PBEsol ΔSCF on HSE06 geometries gives a Hf atom (bonded to 1 N at 2.00 Å and 5 O at 2.00 to 2.31 Å; bonded to the added N; 0.6 Å into the orthorhombic Hf0.5Zr0.5O2 from the interface) at an O vacancy with added N (charge -1; 0.8 Å into the orthorhombic Hf0.5Zr0.5O2 from the interface) in a stack of orthorhombic Hf0.5Zr0.5O2(100) on amorphous SiO2 (remark: atoms' shifts narrowly missed their lab check; one small model of the interface; the alloy is an ordered stand-in; the frozen core made Hf's shifts 21% too large in test molecules) a XPS binding-energy shift of Hf 4f from the same atom's defect-free value of -0.89 eV, an initial-state Hf 4f binding energy shift relative to the same atom in the defect-free structure of -0.71 eV and a final-state term of ΔE_B(Hf 4f) relative to the same atom in the defect-free model of -0.18 eV.